Simulation summary

We ran transition-state theory on optB88-vdW//r2SCAN+rVV10 on the reaction Ru(tmm)(CO)3 → C7H5O3Ru* + H* (by C-H scission; Ru(tmm)(CO)3 = tricarbonyl(trimethylenemethane)ruthenium) at a full inhibitor layer of 3-hexyne (bound by hexyne → C6H9* + ½ H2; 3.4 per nm²) on pristine W(110) (1.48 nm² slab cell, gas phase at 10 Pa) (remark: not checked against measurements; assumes that the H is carried off; the top may be a constrained point on the way into the layer; with estimated vibrations) and found that its log10 of the net rate per site in s⁻¹, ignoring competing reactions (150 °C) is -33.5, its log10 of the net rate per site in s⁻¹, ignoring competing reactions (250 °C) is -27.7 and its log10 of the net rate per site in s⁻¹, ignoring competing reactions (350 °C) is -23.8. We ran PBEsol on anatase TiO2 ((001) film at -3% biaxial strain, space group I41/amd, the ideal anatase cell's axes a ≤ b) (remark: not checked against measurements) and found that its lattice constant a is 3.657 Å, its lattice constant b is 3.657 Å, its lattice constant c is 10.039 Å and its volume per formula unit is 33.56 Å³. When the gas-phase reaction Si(OMe)3(acac) → Si(OMe)3 + acac (acac: acetylacetonato) is calculated with a collision-limit estimate on ωB97M(2)//PBE0-D3(BJ) (remark: not checked against measurements), the log10 of an upper bound on the high-pressure rate constant in s⁻¹ (200 °C) is -25.9, the log10 of an upper bound on the high-pressure rate constant in s⁻¹ (300 °C) is -17.6 and the log10 of an upper bound on the high-pressure rate constant in s⁻¹ (400 °C) is -11.9. When a polar o-phase (Pca21) Hf0.5Zr0.5O2 (101) film with 8 layers of metal ions and vacuum on both sides (P ∥ c, alt. Hf/Zr planes, O swapped for NH on both sides, 3 per side per 37 Å²) is calculated with r2SCAN+rVV10 (remark: not checked against measurements; it may have no barrier to the lower form; only metastable), the mean bond length of NH bound to 3 cations (at the polarization's positive face) is 2.29 Å, the mean Bader charge of NH bound to 3 cations (at the polarization's positive face) is -1.22 e, the mean bond length of NH2 bound to 2 cations (at the polarization's positive face) is 2.34 Å, the mean Bader charge of NH2 bound to 2 cations (at the polarization's positive face) is -0.65 e, the mean bond length of O bound to 2 cations (at the polarization's positive face) is 2.06 Å and the mean Bader charge of O bound to 2 cations (at the polarization's positive face) is -1.29 e. When gaseous SiMeEt (name: ethyl(methyl)silicon) is calculated with binary-encounter-Bethe (BEB) theory on Hartree-Fock orbitals with an ωB97M-V threshold (remark: not checked against measurements), the peak total electron-impact ionization cross section is 12.4 Å² and the electron energy at the peak of the ionization cross section is 66 eV. When a surface Zn atom (bonded to 3 O, and to Cl of the adsorbate; 1.7 Å below the adsorbate-free surface's top heavy atom) beside reacted SiH2Cl2 (split into ClH2Si (on O and Zn) and Cl (on Ga)) on bare amorphous InGaZnO4 substrate (coverage = 0.86/nm2) is calculated with PBEsol ΔSCF on r2SCAN+rVV10 geometries (remark: its lab check passed, but had no case like this; one small patch, and a learned potential made the glass; other products may be lower), the core-level Zn 2p3/2 binding-energy shift (relative to the substrate's own line) is 0.51 eV. We ran scalar-relativistic r2SCAN on a system of two uncharged Cu atoms in free space (state: lowest found, energy reference: free atoms) (remark: not checked against measurements) and found that its interaction energy (1.2 Å apart) is 31.92 eV, its interaction energy (1.3 Å apart) is 18.85 eV, its interaction energy (1.4 Å apart) is 10.66 eV, its interaction energy (1.5 Å apart) is 5.521 eV, its interaction energy (1.6 Å apart) is 2.298 eV and its interaction energy (1.8 Å apart) is -0.926 eV. When Ru72B28 in the amorphous state (nonmagnetic calculation) is calculated with RPBE on rescaled r2SCAN cells (remark: not checked against measurements; a learned potential made the glass), the density is 10.40 g/cm³. When a Ga atom (bonded to 4 O; 2.88 Å from the defect) at interstitial H (charge -1; as H on metal; nearest metals Ga at 1.6 Å, Ga at 2.4 Å, Ga at 2.6 Å, Ga at 2.9 Å and Ga at 2.9 Å) in Ga2O3 in the amorphous state is calculated with LAK on r2SCAN geometries (remark: such values missed their lab check; a learned potential made the glass; the structure isn't a minimum in HSE06; usually not the lowest form at this charge), the quadrupole coupling C_Q of ⁷¹Ga is -21.5 MHz. When the reaction GeH4(g) → GeH3* + H* (dissociative adsorption; GeH3 goes to the Ge atom and H to the Si atom) at the two atoms of one dimer (bare Si and bare Ge) on clean Si0.75Ge0.25(001)-2×1, strained to the lattice of Si (−1.0%) (2.36 nm² cell) is calculated with r2SCAN+rVV10 (remark: this method missed its lab check on barriers; one random arrangement of the alloy; other bonds change too), the activation barrier (from the adsorbed state) is 0.42 eV, the transition-state energy (relative to the separated reactants) is -0.07 eV and the overall barrier (largest rise from any state to a later one) is 0.42 eV. We ran r2SCAN on HSE06 geometries on a Si-for-Al substitution (SiAl) in wurtzite aluminum nitride (charge 0, spin 1/2, about Cs symmetry, nucleus: N with 1 Si at 1.81 Å and 3 Al at 1.90 to 1.92 Å, 1.81 Å from the atom with the most spin) (remark: this charge is never the stable one) and found that its quadrupole coupling eQVzz/h of ¹⁴N is 1.03 MHz and its net spin on the atom (in its Voronoi cell) is 0.055 electrons. When the reaction Si2H6(g) + H* → SiH3* + SiH4(g) (exchange with a surface group; the molecule's Si atom gives one of its own H atoms to the leaving group, and takes the surface's) at a surface Si atom on H-terminated Si(001)-(2×1) under +3.0% in-plane strain (surface supercell of 2.51 nm²) is calculated with ωB97M-V//r2SCAN+rVV10 (remark: not checked against measurements), the activation barrier (from the adsorbed state) is 1.87 eV, the transition-state energy (relative to the separated reactants) is 1.35 eV, the reverse barrier (from the adsorbed products) is 1.97 eV and the overall barrier (largest rise from any state to a later one, desorption included) is 1.87 eV.